First-principles data

Task: estimate the LAK on r2SCAN geometries result for Pb-doped GaN (P63mc, 6.25% of Ga sites substituted, 2.7×10²¹ cm⁻³) (periodic neutral impurities, r2SCAN lattice of the undoped host, spin-orbit coupling neglected) (remark: not checked against measurements; its carriers are neither clearly free nor bound).
Answer: calculated mean energy of the majority-spin Pb s level in the gap (above the valence band edge) 2.43 eV, calculated bottom of the majority-spin Pb s level in the gap (above the valence band edge) 2.23 eV, calculated top of the majority-spin Pb s level in the gap (above the valence band edge) 2.64 eV, filling of the majority-spin Pb s level in the gap 93 % and share on Pb of the majority-spin Pb s level in the gap 33 %